DFT results

We ran r2SCAN molecular dynamics on one impact of a neutral 25 eV H atom on β-Si$_{3}$N$_{4}$(0001) (clean, reconstructed surface) (perpendicular impact aimed 0.1 Å from the highest Si atom, trajectory 0.10 Å from an Si lying 0.6 Å below the top and 1.66 Å from an N at the top, slab temperature 0 K, depth increasing into the slab from zero at the host's highest atom, negative above it) (remark: the pseudopotentials make the closest collision's repulsion too low; one trajectory, not a mean) and found that its projectile kinetic energy at 5.7 fs is 21.94 eV, its projectile kinetic energy at 6.6 fs is 22.21 eV, its projectile kinetic energy at 7.6 fs is 22.22 eV and its projectile kinetic energy at 8.6 fs is 22.21 eV.
We ran r2SCAN molecular dynamics on one impact of a neutral 25 eV Ne atom on uncovered Mo(110) substrate (incident perpendicular to a 0 K slab, targeted 0.1 Å from the uppermost Mo atom, undeflected path passing 0.10 Å from a top Mo atom and 1.47 Å from one 2.1 Å below the top, depths positive below and negative above the uppermost host atom) (remark: one trajectory, not a mean) and found that its projectile kinetic energy at 0.8 fs is 25.01 eV, its projectile kinetic energy at 5 fs is 24.97 eV, its projectile kinetic energy at 9.3 fs is 24.75 eV, its projectile kinetic energy at 13.5 fs is 22.13 eV, its projectile kinetic energy at 18.4 fs is 1.38 eV and its projectile kinetic energy at 22.1 fs is 6.95 eV.